GW (G0W0 from HSE06) run on Sb4As2Se3 (space group C2/m) finished: calculated band gap = 0.00 eV
DFT-HSE06 run on LaOSe (space group I4/mmm) finished: calculated band gap = 2.12 eV
DFT-r2SCAN run on SrYb2(PO4)2·2H2O (space group C2/m) finished: calculated band gap = 0.00 eV
DFT-r2SCAN run on Ag3Sn (space group P63/mmc) finished: calculated band gap = 0.00 eV; vs lab value: Ag3Sn (Pmmn): band gap 0 eV (a metal, no gap)
DFT-HSE06 run on Na2LiOCl (space group P4/mmm) finished: calculated band gap = 4.55 eV
r2SCAN+rVV10 run on Ba5In2Sb6 (space group Pbam) finished: calculated band gap = 0.20 eV
DFT-r2SCAN run on Pt6AgZn (space group P4/mmm) finished: calculated band gap = 0.00 eV
DFT-r2SCAN run on ZrCoCu2 (space group I4/mmm) finished: calculated band gap = 0.00 eV
DFT-HSE06 run on TlMn2OsO8 (space group Cmmm) finished: calculated band gap = 0.00 eV
DFT-HSE06 run on NaLuP2Se6 (space group P-31c) finished: calculated band gap = 3.06 eV
DFT-r2SCAN run on La2PdPtCu (space group P21/m) finished: calculated band gap = 0.00 eV
GW (G0W0 from HSE06) run on PbSe3 (space group P21/m) finished: calculated band gap = 0.66 eV
DFT-r2SCAN run on BaSrSnO4 (space group Cmcm) finished: calculated band gap = 3.48 eV
DFT-HSE06 run on MgSb2S4 (space group C2/m) finished: calculated band gap = 1.97 eV
DFT-r2SCAN run on LaMg3In4 (space group P4/mmm) finished: calculated band gap = 0.00 eV
DFT-r2SCAN run on Mn2NiAl (space group I-4m2) finished: calculated band gap = 0.00 eV